orthorhombic AgSbSe (010) in Pnma, 4.3 Å thick film | HISS+SOC | electron affinity 4.57 eV
alpha-cristobalite SiO2 in P41212 | RS-DDH | calculated widest gap near the Fermi level 10.13 eV | calculated gap between filled and empty levels 10.13 eV [measured: SiO2 (amorphous, fused silica): band gap = 9.0 eV (298 K)]
orthorhombic In2BiLaO6 in Pmn2_1 | LDA | volume 13.6 Å³ per atom
Pd2Pt4Nb, film with its surfaces parallel to the (110) planes, approximately 11 Å thick, indexed in the ordered unit cell, with Au on the outermost Pd sites | HSE06 | work function 5.16 eV
monoclinic NiPt4Ti5Ge5 in Cm, neutral O at an interstitial site (O_i), 45 atoms/cell | r2SCAN | largest shift of a host atom 0.557 Å
triclinic Au2SnF8 in P-1, 2D form, 2 monolayers | HISS | calculated band gap 3.94 eV
trigonal Ga2NiPd3La2 in P3m1, neutral Ga on the Pd site (Ga_Pd) (site 1 of 3), 32 atoms/cell | HSE06 | density of states within about 0.4 eV of the Fermi level 0.504 states/eV per atom
Zr2SeTe3, Nb substituting for Zr (next to 6 Te) in a sheet, 1 in 12 | HSE06 | work function 4.88 eV